First-principles data

Q: What does r2SCAN give for Hf3ZrN2 (space group Amm2) (at 10 GPa)?
A: The longest distance from Zr to its first shell of neighbours is 2.247 Å and the change in volume is -4.408 %.

Task: estimate the PBE result for HfZr3O8 (space group P1, no. 1) ((001) plane strained biaxially by -1.5%).
Answer: longest distance from Zr to its first shell of neighbours 2.298 Å and strain normal to the (001) plane 1.458 %

Q: What does PBEsol give for MgHfZr2 (space group Pmm2, no. 25)?
A: The longest distance from Zr to its first shell of neighbours is 3.239 Å.

Task: estimate the PBEsol result for Hf2Zr2Si3Ge (space group Pm, no. 6) ((001) plane strained biaxially by +1.2%).
Answer: longest distance from Zr to its first shell of neighbours 2.973 Å and strain normal to the (001) plane -1.066 %

Q: What does PBEsol give for HfZrO4 (HZO) (space group P2_1, no. 4) ((010) plane strained biaxially by +3%)?
A: The longest distance from Zr to its first shell of neighbours is 2.353 Å and the strain normal to the (010) plane is -1.688 %.

Q: What does PBE give for ZrTi2GeO8 (space group P2, no. 3) (+3% uniaxial deformation along [010])?
A: The longest distance from Zr to its first shell of neighbours is 2.125 Å and the mean transverse strain is -1.136 %.

Task: estimate the PBE+D3(BJ) result for ZrPtS4 (space group P2/m, no. 10) ((100) plane strained biaxially by +1.6%).
Answer: longest distance from Zr to its first shell of neighbours 2.567 Å and strain normal to the (100) plane -1.363 %

Q: What does r2SCAN give for ZrTi3S8 (space group C222, no. 21) ((001) plane strained biaxially by -0.5%)?
A: The longest distance from Zr to its first shell of neighbours is 2.521 Å and the strain normal to the (001) plane is 0.368 %.

Q: What does PBEsol give for HfZrN2 (space group C2/m, no. 12) ((010) plane strained biaxially by +2.4%)?
A: The longest distance from Zr to its first shell of neighbours is 2.348 Å and the strain normal to the (010) plane is -1.541 %.

Q: What does PBE give for Pb2ZrSnO6 (space group Pmm2, no. 25) ((001) plane strained biaxially by +1%)?
A: The longest distance from Zr to its first shell of neighbours is 2.223 Å and the strain normal to the (001) plane is -0.910 %.

Task: estimate the PBEsol result for Zr2TaCo2Si3 (space group Cmc2_1, no. 36).
Answer: longest distance from Zr to its first shell of neighbours 3.379 Å

Task: estimate the PBEsol result for BaSrZr2O6 (space group Amm2, no. 38).
Answer: longest distance from Zr to its first shell of neighbours 2.109 Å

Q: What does PBEsol give for ZrS2 (zirconium disulfide) (space group Pca2_1, no. 29) (+1.5% uniaxial deformation along [100])?
A: The longest distance from Zr to its first shell of neighbours is 2.676 Å and the mean transverse strain is -0.531 %.

Task: estimate the PBEsol result for ZrPdNi2Si4 (space group Pm, no. 6) ((001) plane strained biaxially by +3%).
Answer: longest distance from Zr to its first shell of neighbours 3.272 Å and strain normal to the (001) plane -5.073 %

Q: What does LDA give for ZrTiO4 (zirconium titanate) (space group P2_1, no. 4) (+3% uniaxial deformation along [010])?
A: The longest distance from Zr to its first shell of neighbours is 2.203 Å and the mean transverse strain is -1.282 %.

Q: What does PBE+D3(BJ) give for Zr2WMoS8 (space group Pm, no. 6) ((001) plane strained biaxially by +3%)?
A: The longest distance from Zr to its first shell of neighbours is 2.638 Å and the strain normal to the (001) plane is -1.580 %.